Calculated properties

atomic N adsorbate on Si-terminated NbSi$_2$(10$\bar{1}$2) with a preadsorbed N density of 5.9 per nm², 1.53 nm² cell by rev-vdW-DF2 (remark: the surface itself rearranges; the layer rearranges into a lower form than its reference) → shortest bond from adsorbate N to surface Si 1.70 Å, shortest bond from adsorbate N to surface Nb 2.24 Å
CHCHCCHCHCHCC* dissociation to CHCHCCCHCHCC* + H* at the (100) surface of rhodium by harmonic transition-state theory on r²SCAN+rVV10//rev-vdW-DF2 (remark: the same calculation in rev-vdW-DF2 missed its lab check on barriers; a much lower path may exist) → log10 of the forward rate constant in s⁻¹ (200 °C) 2.4, log10 of the forward rate constant in s⁻¹ (300 °C) 4.4, log10 of the forward rate constant in s⁻¹ (400 °C) 5.9, log10 of the backward rate constant in s⁻¹ (300 °C, per site at unit coverages) 4.3
dehydrated a-SiO$_2$ (strained, exposed Si sites, 1.4 free OH nm⁻²), surface O atom (bonded to 2 Si, and to Ta of the adsorbate; 0.3 Å below the adsorbate-free surface's top heavy atom) beside intact adsorbed Ta(NMe2)5, coverage 0.69 per nm² by r²SCAN on r²SCAN+rVV10 geometries (remark: one small patch, and a learned potential made the glass; the surface is metastable, as it has a lower form; at best metastable, as a reacted form is lower) → Bader charge of O (ground state) -1.54 e, Bader charge of O (with the core hole, counting its charge) -0.92 e
amorphous In-Ga-Zn oxide (In:Ga:Zn = 1:3:6), O atom (of a hydroxyl; neighbours In at 2.10 Å (which has 5 O), Zn at 2.26 Å (5 O), In at 2.28 Å (5 O); H at 0.990 Å; 0.99 Å from the defect) at an O vacancy holding two H (charge +2; as one H on metal and a hydroxyl; the missing O was bonded to 3 In and 1 Zn; nearest metals In at 2.2 Å, In at 2.4 Å, Zn at 2.5 Å, In at 3.1 Å and In at 3.2 Å) by LAK ΔSCF on r²SCAN geometries (remark: a learned potential made the glass; without the cell's charged background, about 0.2 eV higher per unit of positive charge) → core-level O 1s binding-energy shift (relative to its element's mean in the defect-free film) 1.25 eV